Computed values

With PBEsol, we obtain for the band of the Si-O stretch of O bonded to Hf and Si (mixed with the Hf-O stretch of O bonded to Hf and Si; one mode per cell) at the reacting site before the step O-HfI3* + H → O-HfI2* + HI (earlier: HfI4 binds at O-H and loses I as HI) on α-cristobalite SiO2(101) slab bearing 4.9 single silanols (≡Si-OH) per square nanometer of surface (supercell cross-section 1.6 nm²) (remark: not checked against measurements; rough, from few k-points) an IR band intensity per simulation cell (sum over both field directions parallel to the surface) of 300 km/mol.